Calculated properties

crystal, space group, theory, spin splitting at the conduction edge in HSE06 [meV], linear coefficient of the conduction edge's spin splitting in HSE06 [eV Å], share of Rashba's pattern in the conduction edge's spins in HSE06 [%], share of the conduction edge's spins on one axis in HSE06 [%], overall share of the conduction edge's spins on one axis in HSE06 [%], valley splitting of the valence edge in HSE06 [meV]
La2Bi3Te3I9, #8, HSE06 with spin-orbit coupling, 184, 2.04, 99, 52, 51, 0.000